compound & symmetry & system & method & remark & result \\
\hline
Cs2BrClF2 & I4mm & neutral Cs vacancy (site 2 of 2), 30-atom cell & r2SCAN+D3(BJ)-ATM & - & net spin magnetic moment per cell 1 Bohr magnetons; largest local spin magnetic moment μ_spin 0.066 Bohr magnetons \\
LaRu2Si2N & I4/mmm & (100) surface, 10.2 Å film & SCAN+rVV10 & doubtful: it includes the strain energy of another functional's geometry & surface energy σ 2.28 J/m² \\
SnPtO4 & Cmmm & (010)-oriented surface, 13.2 Å thick & HISS+SOC & - & computed lowest direct bandgap 1.664 eV \\
CmSe2 & P4/nmm & Br_Se defect (8-fold site), substituted fraction x = 1/16 & DFT (PBEsol) & - & energy of substitution -0.11 eV \\